Q: What does TPSS give for InGa2BNP3 in P1?
A: The mean electron mass is 0.25 m_e.

Task: estimate the DFT (PBEsol) result for Ti3NbAl6Pt6 in Pmm2.
Answer: longitudinal speed of sound in a polycrystal 5.079 km/s, transverse speed of sound in a polycrystal 2.706 km/s and elastic Debye temperature 363.7 K

Q: What does DFT (PBEsol) give for the point defect Zn(Co) (site 9 of 11) in Co11Pd3 in P3m1, #156 (9.09% Zn)?
A: The density of states within about 0.4 eV of the Fermi level is 0.899 states/eV per atom, the spin polarisation near the Fermi level is -52.82 %, the net spin moment of the cell is 17.11 μB and the largest spin moment on one atom is 1.790 μB.

Q: What does DFT (PBEsol) give for the neutral point defect V(Zn) (site 1 of 5) in Cd2HgS8Zn5 in P1, #1 (32-atom cell, from the pure elements)?
A: The defect formation energy is 3.95 eV.